Calculations on MgPd$_8$Ga$_2$ (C2/m) with r²SCAN yield a volume-normalised absorption cross-section of a small spherical particle in water over 400–700 nm of 19 μm²/μm³ and a volume-normalised absorption cross-section of a small spherical particle in water over 700–1350 nm of 5.0 μm²/μm³.